{"compound": "ZrPdP", "space_group": "P-62m, No. 189", "method": "hybrid DFT (HSE06)", "mean atomic volume [A^3/atom]": 15.9}
{"compound": "D03 Fe3Ga", "system": "sheared by +2.25% between the [001] and [110] axes", "method": "DFT (r2SCAN)", "remark": "without LO-TO splitting", "highest phonon wavenumber at q = 0 (without LO–TO splitting) [cm-1]": 300}
{"compound": "Lu2CCl2", "space_group": "R-3m, No. 166", "system": "pressurized to 1.5 GPa", "method": "rVV10", "calculated band gap Eg [eV]": 0.89}
{"compound": "TaNb2Si3C6", "space_group": "P3m1, No. 156", "method": "rMS-RPBEl", "mean atomic volume [A^3/atom]": 12.3}
{"compound": "SrHgO2", "space_group": "P63/mmc, No. 194", "system": "same cell size and shape as CaHgO2", "method": "DFT (r2SCAN)", "static k value": 6.4}
{"compound": "HfZn", "space_group": "P4/nmm, No. 129", "method": "SOGGA", "lowest zone-center optical phonon frequency (negative if imaginary) [cm-1]": 100.7}
{"compound": "scheelite CaWO4", "system": "pressurized to 12 GPa", "method": "PET-OMat-S (machine-learned potential)", "lowest zone-center optical phonon frequency (negative if imaginary) [cm-1]": 43.76}
{"compound": "ThSe2Cl2", "space_group": "C2/m, No. 12", "method": "MACE-MPA-0+D3(BJ) (machine-learned potential)", "GH [GPa]": 12.05, "Hill Young's modulus EH [GPa]": 30.70, "ν (Hill average)": 0.273}
{"compound": "Co2GaAl", "space_group": "Fm-3m", "method": "DFT-PBEsol", "elastic stiffness coefficient c44 [GPa]": 141.6, "ν (Hill average)": 0.290, "polycrystalline longitudinal sound velocity [km/s]": 6.466, "polycrystalline transverse sound velocity [km/s]": 3.516, "elastic-constant Debye temperature TD [K]": 520.0}
{"compound": "LaY2Cd", "space_group": "Pmm2, No. 25", "method": "hybrid DFT (HSE06)", "electronic density of states near the Fermi level (within about 0.2 eV) [states/eV per atom]": 0.898, "Fermi-surface average of vF [10⁵ m/s]": 2.636}
{"compound": "Rb2HgSe", "space_group": "Fm-3m", "system": "on the lattice of Cs2HgSe", "method": "r2SCANh", "calculated band gap Eg [eV]": 2.60}
{"compound": "rhombohedral Al4C3", "space_group": "R-3m", "method": "DFT-PBEsol", "lowest zone-center optical phonon frequency (negative if imaginary) [cm-1]": 167.8, "lattice thermal conductivity (κxx + κyy + κzz)/3 at 300 K [W m-1 K-1]": 25.47, "lattice thermal conductivity perpendicular to the c axis at 300 K [W m-1 K-1]": 26.28, "c-axis κ_lat at 300 K [W m-1 K-1]": 23.86, "orientation-averaged phonon thermal conductivity at 300 K for isotopically pure material [W m-1 K-1]": 25.52}